DFT results

| crystal | symmetry | case | theory | remark | result |
|---|---|---|---|---|---|
| HfZr4N5 | R-3m | (01-12) surface | r²SCAN | on (01−12), next to Zr | E_a(CH4(g) dissociative adsorption, r2SCAN) 0.778 eV; ΔE‡_diss(CH4*, r²SCAN) 0.97 eV; E_TS(CH4 dissociation, r²SCAN) 0.78 eV; CH4 dissociated-state energy with the fragments next to each other (r2SCAN meta-GGA) -1.71 eV |
| La3Ni3Ga | Cmcm | (010) surface | r²SCAN | on (010), C next to La, H to La and Ni | E_a(CH4(g) dissociative adsorption, r2SCAN) 0.658 eV; CH4 dissociated-state energy with the fragments next to each other (r2SCAN meta-GGA) -0.65 eV; E_TS(CH4 dissociation, r²SCAN) 0.66 eV |
| orthorhombic CuGeAsTe(110) | No. 24 | - | r²SCAN | on the CuGeAs2 side of (110), C next to As, H to As and Cu | E_a(CH4(g) dissociative adsorption, r2SCAN) 1.792 eV; ΔE‡_diss(CH4*, r²SCAN) 1.87 eV; E_TS(CH4 dissociation, r²SCAN) 1.79 eV; CH4 dissociated-state energy with the fragments next to each other (r2SCAN meta-GGA) 0.37 eV |
| Ba2Zn4Sn3Si | P4mm | (103) surface | r²SCAN | on the second side of (103), C next to Ba, H to Ba and Si | E_a(CH4(g) dissociative adsorption, r2SCAN) 1.433 eV; ΔE‡_diss(CH4*, r²SCAN) 1.59 eV; E_TS(CH4 dissociation, r²SCAN) 1.43 eV |
| gamma-MoC(10-10) | No. 187 | - | r²SCAN | on the Mo side of (10−10), next to Mo | E_a(CH4(g) dissociative adsorption, r2SCAN) 0.301 eV; CH4 dissociated-state energy with the fragments next to each other (r2SCAN meta-GGA) -0.89 eV; E_TS(CH4 dissociation, r²SCAN) 0.30 eV |
| orthorhombic Mg3Zn11(123) | No. 71 | - | r²SCAN | on (123), next to Zn | E_a(CH4(g) dissociative adsorption, r2SCAN) 1.789 eV; E_TS(CH4 dissociation, r²SCAN) 1.79 eV |
| orthorhombic BaCuGa2(010) | No. 63 | - | r²SCAN | on (010), C next to Ba, H to Ba and Ga | E_a(CH4(g) dissociative adsorption, r2SCAN) 0.80 eV; ΔE‡_diss(CH4*, r²SCAN) 0.93 eV; E_TS(CH4 dissociation, r²SCAN) 0.80 eV; CH4 dissociated-state energy with the fragments next to each other (r2SCAN meta-GGA) -0.02 eV |